Computed values

When the cubic RhPtNiGa (110) surface (#216) (8.4 Å thick layer) is calculated with DFT (LDA), the E_vac − EF is 5.3 eV.

When the tetragonal MnFe8 (110) surface (#139) (11.8 Å thick layer) is calculated with DFT-PBEsol, the E_vac − EF is 5.0 eV.